{"formula": "reaction Rh(acac)(cod)* → Rh(acac)* + cod* on Rh(111) precovered with 11.4 Al per nm²", "case": "1.57 nm² cell, acac: acetylacetonate, cod: 1,5-cyclooctadiene", "xc": "rev-vdW-DF2", "remark": "this method missed its lab check on clean surfaces' barriers; a bond is so stretched that an adsorbate may be little more than its pieces; the layer has a lower arrangement that the search missed; the barrier may be far too high, as the path may not begin at the reactant's lowest pose; the saddle has no imaginary mode on a rigid slab; the surface itself rearranges; the search may have missed a lower arrangement of the layer", "E_a from the adsorbed reactant [eV]": 1.25}
{"formula": "reaction Mo(PhMe)2* → Mo(cyclo[C(CH2)CHCHCHCHCH])(PhMe)* + H* on Mo(110) precovered with 9.1 O per nm²", "case": "periodic surface cell of 1.75 square nanometres", "xc": "optB88-vdW//rev-vdW-DF2", "remark": "the same calculation in rev-vdW-DF2 missed its lab check on clean surfaces' barriers; includes a transfer of charge that depends on the cell, and is probably overstated; the barrier may be too high, as the path starts above the reactants' lowest state; the layer rearranges into a higher form than its reference, and a lower one may exist", "E_a from the adsorbed reactant [eV]": 1.54}
{"formula": "reaction Al(N(CH3)2)(Me-amd)* → Al(Me-amd)* + N(CH3)2* on Al/Cu-terminated θ-CuAl2(101)", "case": "Me-amd: N,N'-dimethylacetamidinate", "xc": "rev-vdW-DF2", "remark": "this method missed its lab check", "E_a from the adsorbed reactant [eV]": 0.79}
{"formula": "CH3CH(CH3)OH* decomposition to CH3CH(CH2)OH* + H* over Ir(111) in the presence of coadsorbed ethylcyclopentadienyl (EtCp) at 1.9 nm⁻²", "case": "periodic surface cell of 1.61 square nanometres", "xc": "rev-vdW-DF2", "remark": "this method missed its lab check on clean surfaces' barriers", "E_a from the adsorbed reactant [eV]": 0.86}
{"formula": "decomposition step of surface-bound cyclic C(CH2CH3)CH2CH2CH2CH to cyclic C(CH2CH3)CH2CH2CHCH plus adsorbed H on Al/Ru-terminated RuAl(110)", "xc": "r2SCAN+rVV10//rev-vdW-DF2", "remark": "the same calculation in rev-vdW-DF2 missed its lab check; the slab's lower magnetic state isn't used", "E_a from the adsorbed reactant [eV]": 0.30, "TS energy vs. gas-phase reactant [eV]": -1.31}
{"formula": "the reaction Co(CH2CHCH2)(CO)3* → Co(CH2CHCH)(CO)3* + H* on Si-terminated CoSi2(111) precovered with 2.7 N(CH3)2 per nm²", "case": "1.49 nm² cell", "xc": "RPBE//rev-vdW-DF2", "remark": "the reactant is unbound in this method, so this means little", "E_a from the adsorbed reactant [eV]": 1.04}
{"formula": "CH3I(a) → CH3(a) + I(a) on the Al-terminated (10-11) face of Ni2Al3", "xc": "rev-vdW-DF2", "remark": "this method missed its lab check", "E_a from the adsorbed reactant [eV]": 0.32, "TS energy vs. gas-phase reactant [eV]": -0.35}
{"formula": "the reaction Si2H6* → 2 SiH3* on Ru(0001) precovered with 2.5 acac per nm²", "case": "1.59 nm² cell, acac: acetylacetonate", "xc": "r2SCAN+rVV10//rev-vdW-DF2", "remark": "the same calculation in rev-vdW-DF2 missed its lab check on clean surfaces' barriers; an adsorbate has partly split; an adsorbed state may be short-lived; it may split as it lands", "E_a from the adsorbed reactant [eV]": 0.91}